compound, system, method, remark, "log10 of the rate of crossing the barrier in s⁻¹ (from the gas at 1 Torr, per free site, 25 °C)", "log10 of the rate of crossing the barrier in s⁻¹ (from the gas at 1 Torr, per free site, 250 °C)", "log10 of the rate of crossing the barrier in s⁻¹ (from the gas at 1 Torr, per free site, 600 °C)", "log10 of the rate constant of crossing the barrier in s⁻¹ (from the adsorbed state, 25 °C)", "log10 of the rate constant of crossing the barrier in s⁻¹ (from the adsorbed state, 250 °C)", "log10 of the rate constant of crossing the barrier in s⁻¹ (from the adsorbed state, 600 °C)"
(2×1)-reconstructed Si(100) carrying one F on every dimer atom, "etch step (*Ge)2SiF2 + HF(g) → (*Ge)SiF3 + *GeH (HF breaking the Si-Ge back bond; once the site has reacted with 1 F2; Ge in place of two of the site's Si neighbours), 1.18 nm² cell", transition-state theory on ωB97M-V//r²SCAN+rVV10 with a CCSD(T) cluster correction, r2SCAN+rVV10 missed its lab check on barriers, -19.0, -9.7, -4.7, -13.9, -2.7, 3.2